Calculated properties

When CsKNbSe2S (space group C2/m) is calculated with r2SCAN+rVV10, the b-axis hole effective mass is 1.1 m0 and the hole effective mass along c is 14 m0. We ran r²SCAN on Mg3Ag12Ga (space group P4/mmm) and found that its resistivity × MFP, worst axis is 11.3 ×10⁻¹⁶ Ω m². We ran r²SCAN on CmAsS (space group P21/m) and found that its nearest-neighbour spacing d(As–As) is 2.54 angstrom and its shortest Cm–S bond length is 2.84 angstrom. We ran r²SCAN on SrY2Si3O10 (space group P-1) and found that its bulk modulus B_0 is 98 GPa. When BaCoN3 (barium cobalt nitride) (space group C2/m) is calculated with r2SCAN shifted to the HSE06 gap, the calculated onset energy in excess of the band gap E_g is 0.09 eV, the lowest photon energy with direct absorption coefficient α_dir ≥ 10 μm⁻¹ is 2.21 eV, the coefficient of direct absorption for 589 nm light is 1.1 per μm and the η_max of an ideal 0.5 μm thick solar cell (direct transitions only) is 19.9 %. When LiAlS3O6Cl4 (space group Pnma) is calculated with r2SCAN+rVV10, the conduction-band effective mass along a is 9.7 m0, the effective electron mass in the b direction is 14 m0 and the effective electron mass in the c direction is 34 m0. We ran r²SCAN on La3Au2In3 (space group P-62m) and found that its lanthanum 5d occupation number per atom is 2.2, its occupied La 5d band centre relative to E_F is -2.43 eV, its lanthanum 4f occupation number per atom is 0.2, its occupied La 4f band centre relative to E_F is -1.82 eV, its gold 5d occupation number per atom is 9.5 and its occupied Au 5d band centre relative to E_F is -5.20 eV. When Rb2PbCeSe4 (rubidium lead cerium selenide) (space group P2/m) is calculated with HSE, the calculated smallest direct gap is 1.26 eV, the calculated band gap including spin-orbit coupling is 1.12 eV and the calculated min. direct gap (incl. SOC) is 1.16 eV.